Crystal	System	Method	Remark	Result
O at an interstitial site in amorphous Ga-Zn oxide (Ga:Zn = 1:5 at. ratio)	site where the 0 charge state forms a peroxide anion, each O coordinated to two Zn, at 1.90 and 1.97 Å for one O and 2.07 and 2.08 Å for the other	HSE06 (relaxed in HSE06)	a learned potential made the glass; not checked against measurements, and a related check on crystals missed; the RPA puts such levels lower in energy; one site in one model	Ec − ε(0/2-) 1.13 eV
O at an interstitial site in low-density amorphous InGaZnO4, ρ = 5.24 g cm⁻³	where the defect of charge 0 is a peroxide species, first O coordinated to Ga at 1.94 and 1.97 Å, second to Zn at 1.97 Å and In at 2.34 Å	HSE06 (relaxed in HSE06)	a learned potential made the glass; not checked against measurements, and a related check on crystals missed; the RPA puts such levels lower in energy; one site in one model; includes a lasting rearrangement of the glass	Ec − ε(0/2-) 0.91 eV
O-site N in amorphous Ga-Zn mixed oxide ([Ga]:[Zn] = 5:1)	O site, first coordination shell in the undefected structure: 2 Ga (1.80, 1.83 Å) + 1 Zn (2.03 Å)	r2SCAN meta-GGA	a learned potential made the glass; not checked against measurements, and a related check on crystals missed; the RPA puts such levels lower in energy; one site in one model	Ec − ε(1+/1-) 1.24 eV
an O vacancy in amorphous In-Zn oxide (In:Zn = 2:1)	168-atom sample no. 6	HISS	a learned potential made the glass; not checked against measurements	energy separation EC − ET for the +2/0 transition between the lowest-energy sites of the two charge states -0.13 eV
O vacancy with two H inside, in amorphous InGaZnO (cation ratio In:Ga:Zn = 1:3:2)	average over sites	DD-PBE0	a learned potential made the glass; not checked against measurements	Ec − ε(2+/0) 0.11 eV; +2/0 defect level depth below the conduction band edge (positive = below EC), after any hop to a lower-energy site in each charge state 0.28 eV
titanium ad-atom on a free-standing single sheet of hexagonal BN	-	r2SCAN+rVV10	the conduction band edge is a weakly bound state; such values missed their lab check	Ec − ε(2+/1+) 6.84 eV; Ec − ε(1+/0) 3.37 eV
O-site N dopant in amorphous InGaZnO (In/Ga/Zn = 2/3/1)	O site coordinated by one Ga (1.91 Å), two Zn (1.95, 1.98 Å) and one In (2.20 Å) in the pristine host	r2SCAN meta-GGA	a learned potential made the glass; not checked against measurements, and a related check on crystals missed; a single hole may be bound too weakly; one site in one model; includes a lasting rearrangement of the glass	Ec − ε(1+/0) 0.86 eV; ε(1+/0) − Ev 0.73 eV
interstitial O in amorphous In-Ga-Zn-O with an In:Ga:Zn atomic ratio of 1:1:4	at a site where it rests at charge 0 as a peroxide ion, with O bonded to Zn at 2.03 Å, Zn at 2.10 Å, Zn at 2.11 Å, and O bonded to Zn at 1.96 Å, In at 2.26 Å	DD-PBE0	a learned potential made the glass; not checked against measurements, and a related check on crystals missed; a single hole may be bound too weakly; one site in one model	Ec − ε(0/1-) 0.69 eV; Ec − ε(1-/2-) 1.53 eV; ε(0/1-) − Ev 2.60 eV; ε(1-/2-) − Ev 1.75 eV
N on O's site in amorphous In-Ga-Zn oxide (In:Ga:Zn = 4:1:1)	at an O site originally bonded to In at 2.04 Å, In at 2.09 Å, In at 2.12 Å	HSE06 (relaxed in HSE06)	a learned potential made the glass; not checked against measurements, and a related check on crystals missed; one site in one model	Ec − ε(0/1-) 0.15 eV; ε(0/1-) − Ev 2.18 eV
O-site N dopant in amorphous InGaZnO (In/Ga/Zn = 2/2/1)	average over sites	r2SCAN meta-GGA	a learned potential made the glass; not checked against measurements, and a related check on crystals missed; a single hole may be bound too weakly	Ec − ε(1+/0) 0.88 eV; Ec − ε(0/1-) 0.46 eV; ε(1+/0) − Ev 0.50 eV; ε(0/1-) − Ev 0.91 eV
interstitial O2 molecule in amorphous In-Ga-Zn oxide (In:Ga:Zn = 1:1:2)	site next to a void, relaxing at q = 0 to triplet O2 with no O–metal bonds	HISS	a learned potential made the glass; not checked against measurements, and a related check on crystals missed; one site in one model	Ec − ε(0/2-) 0.72 eV; Ec − ε(0/1-) 0.80 eV; Ec − ε(1-/2-) 0.64 eV
O-site N in amorphous In-Ga mixed oxide ([In]:[Ga] = 1:1)	at an O site originally bonded to Ga at 1.82 Å, In at 2.03 Å, Ga at 2.11 Å	HSE06 hybrid DFT	a learned potential made the glass; not checked against measurements, and a related check on crystals missed; a single hole may be bound too weakly; one site in one model; includes a lasting rearrangement of the glass	Ec − ε(1+/0) 0.50 eV; Ec − ε(0/1-) 0.99 eV; ε(1+/0) − Ev 2.27 eV; ε(0/1-) − Ev 1.78 eV
O-site N in amorphous Ga-Zn mixed oxide ([Ga]:[Zn] = 1:1)	O site, first coordination shell in the undefected structure: 2 Ga (1.84, 1.86 Å) + 1 Zn (1.94 Å)	r2SCAN meta-GGA	a learned potential made the glass; not checked against measurements, and a related check on crystals missed; a single hole may be bound too weakly; one site in one model	Ec − ε(1+/0) 1.29 eV; Ec − ε(0/1-) 0.42 eV; ε(1+/0) − Ev 0.05 eV; ε(0/1-) − Ev 0.91 eV
self-trapped holes (a peroxide at charge +2) in amorphous In-Ga-Zn oxide (In:Ga:Zn = 1:3:6)	on atoms within a few Å of an O site at the top of the valence band, originally bonded to Zn at 1.96 Å, Zn at 1.96 Å, Zn at 2.02 Å, Zn at 2.04 Å	r2SCAN meta-GGA	a learned potential made the glass; not checked against measurements, and a related check on crystals missed; a single hole may be bound too weakly; one site in one model; a lower form of another sort isn't counted	Ec − ε(2+/1+) 1.22 eV; ε(2+/1+) − Ev 0.13 eV
O-site N in amorphous In-Ga mixed oxide ([In]:[Ga] = 3:1)	at an O site with original In–O bond lengths of 2.15, 2.16, 2.17 and 2.21 Å	HSE06 (relaxed in HSE06)	a learned potential made the glass; not checked against measurements, and a related check on crystals missed; one site in one model	Ec − ε(0/1-) 1.25 eV; ε(0/1-) − Ev 0.99 eV
O-site N in amorphous In-Zn mixed oxide ([In]:[Zn] = 1:1)	on a threefold-coordinated O site with In neighbors at 2.08, 2.12 and 2.15 Å in the pristine host	DD-PBE0	a learned potential made the glass; not checked against measurements, and a related check on crystals missed; a single hole may be bound too weakly; one site in one model; may include the glass's own relaxation	Ec − ε(0/1-) 0.62 eV; ε(0/1-) − Ev 1.99 eV
F on O's site in amorphous In-Ga oxide (In:Ga = 1:5)	mean over sites	HSE06 hybrid DFT	a learned potential made the glass; not checked against measurements; some of its traps are shallow in r2SCAN, and may ionise in a larger cell	Ec − ε(1+/1-) -0.39 eV
H_O (one H on an O site) in amorphous In-Ga-Zn oxide with In:Ga:Zn = 1:4:1	average over sites	HSE06 (relaxed in HSE06)	a learned potential made the glass; not checked against measurements; the RPA puts such levels lower in energy; some of its traps are shallow in r2SCAN, and may ionise in a larger cell	Ec − ε(1+/1-) -0.48 eV; +1/-1 defect level depth below the conduction band edge (positive = below EC), after any hop to a lower-energy site in each charge state -0.55 eV
molecular O2 at an interstitial site in a-In2O3	next to a cavity, relaxed structure at charge 0: triplet O2 bound to In through one O at 2.50 Å, second O not metal-bound	HSE06 (relaxed in HSE06)	a learned potential made the glass; not checked against measurements, and a related check on crystals missed; one site in one model; includes a lasting rearrangement of the glass	Ec − ε(0/2-) 0.63 eV; Ec − ε(1-/2-) 0.18 eV
oxygen vacancy in amorphous In–Ga–O (In:Ga = 1:2)	average of all samples	HSE06 (relaxed in HSE06)	a learned potential made the glass; not checked against measurements; the RPA puts such levels lower in energy	energy separation EC − ET for the +2/0 transition between the lowest-energy sites of the two charge states -0.11 eV
V_O defect in amorphous In-Ga-Zn oxide, In/Ga/Zn = 5/1/3	averaged over 4 sites whose O site has 2 In and 2 Zn neighbours	HSE06 hybrid DFT	a learned potential made the glass; not checked against measurements; the RPA puts such levels lower in energy; leaves out sites that trap nothing; some of its traps are shallow in r2SCAN, and may ionise in a larger cell	+2/0 defect level depth below the conduction band edge (positive = below EC), after any hop to a lower-energy site in each charge state -0.61 eV; +2/0 thermodynamic charge-state transition level below the conduction band minimum, one site for both charges -0.33 eV
O-site F dopant in amorphous InGaZnO (In/Ga/Zn = 2/1/1)	O site with d(O–Ga) = 1.84 Å, d(O–Zn) = 1.86 Å, d(O–In) = 2.14 Å in the defect-free cell	HSE06 (relaxed in HSE06)	a learned potential made the glass; not checked against measurements; one site in one model; includes a lasting rearrangement of the glass	Ec − ε(1+/1-) -0.86 eV
V_O defect in amorphous In-Ga-Zn oxide, In/Ga/Zn = 4/2/3	168-atom model no. 6	HSE06 (relaxed in HSE06)	a learned potential made the glass; not checked against measurements; the RPA puts such levels lower in energy; corrected for the glass's own relaxation	energy separation EC − ET for the +2/0 transition between the lowest-energy sites of the two charge states -0.17 eV
interstitial O in amorphous In-Ga-Zn-O with an In:Ga:Zn atomic ratio of 3:2:1	at a site where it rests at charge 0 as a peroxide ion, with O bonded to Ga at 1.94 Å, Ga at 2.00 Å, and O bonded to Zn at 1.97 Å, Zn at 2.35 Å	HSE06 hybrid DFT	a learned potential made the glass; not checked against measurements, and a related check on crystals missed; the RPA puts such levels lower in energy; one site in one model	Ec − ε(0/2-) 0.86 eV